Calculated properties

Compound, Space group, System, Method, Remark, Result, experiment
AlN (10-10) surface, -, 13.5 Å thick film, r²SCAN+D3(BJ), -, electron affinity 2.68 eV, AlN (P63mc): electron affinity 1.9 eV
ScBi2SbTe6, -, nanosheet, PBE, doubtful, electron affinity 3.84 eV, -
delta′-LiAl3 (111) surface, -, 6.9 Å thick film, PBEsol, -, work function 4.09 eV, -
Cd5SSe2Te2 (11-20) surface, "R3m, no. 160", 8.9 Å thick film, PBE+D3, -, ionization energy 5.37 eV, -